Simulation summary

[RPBE] Mn3Fe2Ge3 (space group P6_3/mcm, #193), (0001) facet, slab: large: RPBE ΔE_ads(*O) = -0.456 eV
[RPBE] YMn2Ge2 (space group I4/mmm, #139), (001) facet: RPBE ΔE_ads(*O) = -1.34 eV, RPBE ΔE_ads(*N) = -0.36 eV, RPBE adsorption energy of N relative to that of O = 0.975 eV
[RPBE] Re2B3 (space group P6_3/mmc, #194), (10-10) facet: RPBE ΔE_ads(*O) = -0.74 eV
[RPBE] AlIr2O6 (space group P321, #150), (10-10) facet: RPBE ΔE_ads(*O) = 1.926 eV, RPBE adsorption energy of OOH = 3.20 eV, difference in adsorption energy (O minus OOH) calculated with the RPBE functional = -1.28 eV
[RPBE] InZr3N2 (space group P63/mmc), (10-10) surface: RPBE ΔE_ads(*O) = -1.87 eV
[RPBE] CsCl-type TiFe, (110) facet: RPBE ΔE_ads(*O) = -2.141 eV
[RPBE] GdCo2B2C (space group I4/mmm, #139), (112) facet: RPBE ΔE_ads(*O) = -1.146 eV
[RPBE] wurtzstannite Cu2MnGeSe4, (010) facet, slab: large: RPBE ΔE_ads(*O) = 1.909 eV, RPBE adsorption energy of OOH = 4.13 eV, difference in adsorption energy (O minus OOH) calculated with the RPBE functional = -2.22 eV
[RPBE] LiBaP (space group P6_3/mmc, #194), (10-10) facet: RPBE ΔE_ads(*O) = -0.37 eV
[RPBE] MnCoGe (space group P6_3mc, #186), (11-20) facet, slab: large: RPBE ΔE_ads(*O) = -0.431 eV
[RPBE] Pr2Sn3Bi (space group Cmmm, #65) (remark: −1.14 eV on another face): RPBE ΔE_ads(*O) = -0.56 eV
[RPBE] SrCu4Sn2 (space group I4/mcm, #140), (100) facet: RPBE ΔE_ads(*O) = 0.058 eV, RPBE adsorption energy of OOH = 2.50 eV, difference in adsorption energy (O minus OOH) calculated with the RPBE functional = -2.44 eV